Simulation summary

## In2Al2PSb3 in R3m, No. 160, (0001) plane strained biaxially by -3%, remaining dimensions unchanged
r²SCAN results
remark: without LO-TO splitting
top zone-centre optical mode: 429 cm-1

## CaLaCoCu in Amm2, No. 38
MACE-MPA-0 (machine-learned potential) results
ΔEf: -0.06 eV/atom

## MgAlB4 in Immm, No. 71
PBEsol+D3 results
mean atomic volume: 8.7 Å^3/atom

## Tl3TeBr in C2/m, -3% biaxial strain in the (100) plane
HSE results
length of lattice vector a: 13.00 Å
cell length b: 4.473 Å
cell length c: 13.13 Å
mass density: 7.277 g/cm³
nearest-neighbor distance averaged over all atoms: 3.219 Å
shortest Tl–X distance (X in the first shell): 3.157 Å

## W6AlGa2C3 in Cm, No. 8
r²SCAN results
computed band gap Eg: 0.00 eV

## Ta2AgBr12 in P-1, No. 2
vdW-DF3-opt2 results
density of electronic states g(E) within roughly 0.4 eV on either side of the Fermi level: 0.367 states/eV per atom

## CsCl-type rhodium aluminide, -1% biaxial strain parallel to (110)
r²SCAN results
min. optical phonon freq. at Γ (imag. as negative): 285.3 cm-1

## Y2S2Te in P-3m1, No. 164
TASK results
electron effective mass: 0.58 m_0

## rhombohedral bismuth telluride in R-3m, No. 166, uniaxial strain ∥ [1-100]: -3.6%
r2SCAN+D3(BJ) results
E_strained − E_unstrained: 7.319 meV/atom
uniaxial normal stress (compression negative): -1.821 GPa

## CdZn3Se3Te in Pmm2, No. 25
PET-OMAD-S (machine-learned potential) results
mean atomic volume: 25.1 Å^3/atom

## Sn2TiS3Se3 in P3m1
PBEsol+DMFT results
largest paramagnetic-state d-shell local moment at long times: 0.029 μB
largest instantaneous d-electron local moment: 1.426 μB

## KLi4CuO2Se in P4/mmm
GGA-PBEsol results
electron effective mass: 0.82 m_0

## nickel monoaluminide in Cmcm, No. 63
AM05 results
density of electronic states g(E) within roughly 0.2 eV on either side of the Fermi level: 0.424 states/eV per atom
average electron speed at the Fermi level: 6.052 10⁵ m/s

## TiRu3B in Pm-3m
DFT-LDA results
mean atomic volume: 12.6 Å^3/atom

## PtAg4Sn in C2/m, No. 12
PET-OMat-S (machine-learned potential) results
mean atomic volume: 18.2 Å^3/atom

## CS2 in C2/c
HSE06+D3(BJ) results
min. optical phonon freq. at Γ (imag. as negative): 59.01 cm-1